Simulation summary

Q: What does r2SCAN ΔSCF on r2SCAN+rVV10 geometries give for a surface W atom (bonded to 10 W, and to S of the adsorbate; level with the adsorbate-free surface's top heavy atom; one of 2 alike) beside reacted SF6 (split into FS (on W) and 5 × F (on W)) on pristine tungsten (110) substrate (coverage 0.88 per nm²) (remark: its lab check passed, but had no case like this; other products may be lower)?
A: The W 4f7/2 binding energy (referenced to the Fermi level, calibrated to one measured line) is 31.19 eV, the XPS chemical shift of W 4f7/2 from the substrate component is -0.20 eV, the initial-state contribution to the W 4f7/2 core-level shift relative to the substrate peak is -0.09 eV and the final-state term of ΔE_B(W 4f7/2) relative to the substrate peak is -0.11 eV.